Simulation summary

| formula | symmetry | system | functional | electron effective mass [electron masses] |
|---|---|---|---|---|
| sodium lithium gold carbide (Na<sub>2</sub>LiAu<sub>3</sub>C<sub>6</sub>) | No. 155 | - | LAK | 0.31 |
| Hg<sub>3</sub>GeO<sub>4</sub> | No. 1 | (100) biaxial strain, ε = -0.75% | rev-vdW-DF2 | 0.59 |